Calculated properties

| Crystal | Space group | Case | Method | Remark | Result |
|---|---|---|---|---|---|
| Heusler Rh2CuSn | Fm-3m | +2.4% biaxial strain in the (001) plane | r2SCAN | - | lowest optical phonon at the zone centre (negative if imaginary) 153.9 cm⁻¹ |
| CoPtPdNi | Pmmm | - | PBEsol | - | lowest optical phonon at the zone centre (negative if imaginary) 131.1 cm⁻¹ |
| ordered TiSi0.5Ge0.5 | P-6m2 | (0001) in-plane biaxial strain of -1.6% | r2SCAN | - | lowest optical phonon at the zone centre (negative if imaginary) 187.3 cm⁻¹ |
| CsMn2P2 | I4/mmm | - | PET-OMat-S (machine-learned potential) | - | lowest optical phonon at the zone centre (negative if imaginary) 65.18 cm⁻¹ |
| SnBiSbSe4 | R3m | - | LDA | - | lowest optical phonon at the zone centre (negative if imaginary) 38.54 cm⁻¹ |
| ScBN2 | P3m1 | - | PBEsol | - | lowest optical phonon at the zone centre (negative if imaginary) 162.6 cm⁻¹; mean electronic relative permittivity 7.801 |
| 2H-CuInO2 | P63/mmc | - | PBE+D3(BJ) | - | lowest optical phonon at the zone centre (negative if imaginary) 33.05 cm⁻¹ |
| cupric selenide (CuSe) | P42/mmc | - | PBEsol | - | lowest optical phonon at the zone centre (negative if imaginary) 108.0 cm⁻¹ |
| TaAsCl | - | sheet, +1.6% uniaxial strain along a shortest lattice vector | PBEsol | doubtful: the cells may differ in a second way, such as a distortion that only some of them made, so their differences needn't come from the stated change | lowest optical phonon at the zone centre (negative if imaginary) 92.93 cm⁻¹ |
| GaAlAsSb | P3m1 | +5.4% [1-100]/[0001] shear strain | PBEsol | - | lowest optical phonon at the zone centre (negative if imaginary) 45.26 cm⁻¹ |
| Pb2SbTaO6 | Amm2 | - | SevenNet-0 (machine-learned potential) | - | lowest optical phonon at the zone centre (negative if imaginary) -67.25 cm⁻¹ |
| Hg2SSe | P-4m2 | - | PBE | - | lowest optical phonon at the zone centre (negative if imaginary) 20.68 cm⁻¹ |
| NaSrTa2O6 | Cmmm | - | MACE-MPA-0 (machine-learned potential) | - | lowest optical phonon at the zone centre (negative if imaginary) 68.42 cm⁻¹ |
| CaZnAsBr | R3m | - | MACE-MPA-0 (machine-learned potential) | doubtful: it relaxed to a cell whose proportions differ from the given one's by over 8% | lowest optical phonon at the zone centre (negative if imaginary) -93.71 cm⁻¹ |
| K4CdAsP | R3m | - | PBEsol | - | lowest optical phonon at the zone centre (negative if imaginary) 43.87 cm⁻¹ |
| AuCuIn2 | P-3m1 | - | PET-OMat-S (machine-learned potential) | - | lowest optical phonon at the zone centre (negative if imaginary) 84.40 cm⁻¹ |
| W2RuAl5 | P4/mmm | - | MACE-MPA-0 (machine-learned potential) | - | lowest optical phonon at the zone centre (negative if imaginary) -83.33 cm⁻¹ |
| Pb3HfZr2O9 | P3m1 | (0001) in-plane biaxial strain of +3% | PBEsol | - | lowest optical phonon at the zone centre (negative if imaginary) 18.99 cm⁻¹; mean electronic relative permittivity 6.005; long-wavelength refractive index (mean over directions) 2.450; birefringence (extraordinary less ordinary index) -0.072 |
| ordered Hg0.5Zn0.5S | P3m1 | - | SevenNet-0 (machine-learned potential) | - | lowest optical phonon at the zone centre (negative if imaginary) 45.87 cm⁻¹ |
| lithium gallium nitride (Li3GaN2) | I41/amd | - | PET-OMat-S+D3(BJ) (machine-learned potential) | - | lowest optical phonon at the zone centre (negative if imaginary) -128.2 cm⁻¹ |
| Ti2W2Co5Ni | P4/mmm | - | SevenNet-0 (machine-learned potential) | - | lowest optical phonon at the zone centre (negative if imaginary) 55.39 cm⁻¹ |
| ordered Cd0.25Zn0.75O | P4/mmm | - | MACE-MPA-0 (machine-learned potential) | - | lowest optical phonon at the zone centre (negative if imaginary) 46.76 cm⁻¹ |
| PdPt3SiGe3 | Pm | - | MACE-MPA-0 (machine-learned potential) | - | lowest optical phonon at the zone centre (negative if imaginary) 41.01 cm⁻¹ |
| fluorite-type cobalt disilicide | - | - | PBEsol | - | lowest optical phonon at the zone centre (negative if imaginary) 341.2 cm⁻¹ |